Computed values

Ga4BaO7 (Pmn21) by r2SCAN shifted to the HSE06 gap => onset of direct absorption at 1 per μm 4.65 eV, computed onset above band gap 0.07 eV, onset of direct absorption at 10 per μm 5.35 eV, direct absorption at 589 nm 0.00 per μm, efficiency of an ideal solar cell 0.5 μm thick by direct absorption 0.0 %
K2Ni(CO3)2·4H2O (P21/c) by r2SCAN+U+rVV10 => gap slope with pressure 75.5 meV/GPa, computed gap slope with log volume -2.03 eV, log moment slope with log volume -0.02, hydrostatic bulk modulus 26.9 GPa
Mg30CaSrO32 (P4/mmm) by r²SCAN => energy above hull 58 meV/atom, cohesive energy 5.21 eV/atom, density 3.65 g/cm³
Be3K4O5 (C2/c) by r²SCAN => shear modulus 27.5 GPa, Young's modulus 70.2 GPa, Poisson ratio 0.28, density 2.49 g/cm³, hydrostatic bulk modulus 47.6 GPa, universal anisotropy index 2.3
C8H14S4 (P-1) by r2SCAN+rVV10 shifted to the HSE06 gap => refractive index at 589 nm (at 17° from b) 1.79, refractive index at 589 nm (at 48° from a) 1.83, refractive index at 589 nm (at 27° from c) 1.89
Ga4HgAs4S (R3m) by r²SCAN => hole mass (in the ab plane) 0.27 m_e, hole mass (along c) 1.2 m_e
NpTl2Rb3Se6 (C2/m) by r2SCAN+rVV10 => states at Fermi level with spin-orbit coupling 0.42 per eV per atom
ScNd2Si2 (P4/mbm) by r²SCAN (remark: metallic, and in good metals electrons carry most of the heat) => bulk over shear modulus 1.40, longitudinal sound speed 5.36 km/s, transverse sound speed 3.24 km/s, mean sound speed 3.58 km/s, Debye temperature 369 K, minimum lattice thermal conductivity 0.79 W/(m K)
AlPt4Sr2Ge3 (P-4m2) by r²SCAN => unscreened plasma energy of free electrons 4.43 eV, least unscreened plasma energy over polarisations 2.58 eV, lowest plasmon 14.32 eV, plasmonic quality −ε1/ε2 at 633 nm 0.68, sunlight absorbed by an opaque piece 36 %, daylight through a 10 nm film 38 %
Bi3RbO4I2 (Amm2) by r2SCAN shifted to the HSE06 gap => refractive index at 589 nm (along a) 2.51, refractive index at 589 nm (along b) 2.52, refractive index at 589 nm (along c) 2.31
MoLi4O5 (P-1) by r2SCAN shifted to the HSE06 gap => onset of direct absorption at 1 per μm 4.32 eV, computed onset above band gap 0.12 eV, onset of direct absorption at 10 per μm 4.55 eV, direct absorption at 589 nm 0.00 per μm, efficiency of an ideal solar cell 0.5 μm thick by direct absorption 0.0 %
Nb2O3 (C2/c) by r²SCAN => interband ε2 (0.5 eV) 12, interband ε2 (0.75 eV) 6.6, interband ε2 (1 eV) 4.3, interband ε2 (1.25 eV) 2.8, interband ε2 (1.5 eV) 2.5, interband ε2 (2 eV) 7.2
ScPt2In (Cmcm) by r²SCAN => unscreened plasma energy of free electrons 4.92 eV, least unscreened plasma energy over polarisations 4.08 eV, lowest plasmon 11.73 eV, plasmonic quality −ε1/ε2 at 633 nm 0.44, sunlight absorbed by an opaque piece 38 %, daylight through a 10 nm film 36 %
Ru2TiY (P4/mmm) by r²SCAN => interband ε2 (3 eV) 24, interband ε2 (5 eV) 9.4
Zn2Mg15Y2 (R-3m) by r²SCAN => colour CIELAB (L*) 89, colour CIELAB (a*) 0.00, colour CIELAB (b*) -1, colour CIELAB (C*) 2
AmYbO4 (R-3m) by r²SCAN => magnetisation 0.47 T, spin polarisation at Fermi level 100 %
TlRb2Sb (P21/m) by r2SCAN+rVV10 => distance to the next valence band 0.02 eV
PuU3Rb2O12 (R-3m) by r²SCAN => nearest neighbours (U–O) 2.01 Å, nearest neighbours (Pu–O) 2.22 Å, nearest neighbours (Rb–O) 3.12 Å
Hf5NbN6 (C2/m) by r²SCAN => interband ε2 (0.5 eV) 15, interband ε2 (0.75 eV) 96, interband ε2 (1 eV) 97, interband ε2 (1.25 eV) 47, interband ε2 (1.5 eV) 23, interband ε2 (2 eV) 8.3
PdSe2O6 (P21/c) by r²SCAN => electron density of states mass 2.2 m_e, effective density of conduction states at 300 K 8.3e+19 per cm³, distance to the next conduction band 0.00 eV, hole mass 3.1 m_e, hole density of states mass 3.6 m_e, effective density of valence states at 300 K 1.7e+20 per cm³
Cs2CaPuBr6 (Fm-3m) by r2SCAN+U => energy above hull 4 meV/atom, density 4.32 g/cm³
BaTa4O6 (P4/mmm) by r²SCAN => mean Bader basin volume (Ba) 21.7 Å³, mean Bader basin volume (Ta) 12.6 Å³, mean Bader basin volume (O) 11.9 Å³
CaPd3O4 (Pm-3n) by r²SCAN => colour CIELAB (L*) 65, colour CIELAB (a*) 11, colour CIELAB (b*) 2, colour CIELAB (C*) 11
SnAgCe (P63mc) by r²SCAN => computed band gap 0.00 eV